DFT results

ordered Sn₀.₅Ge₀.₅S₀.₅Se₀.₅ (space group No. 11), -1% biaxial strain parallel to (001) | optB88-vdW | calculated minimum vertical band gap 0.833 eV
KZnCoH₆ (space group No. 149) | HSEsol | calculated minimum vertical band gap 4.007 eV | hole effective mass m_h* harmonically averaged over directions 0.690 m0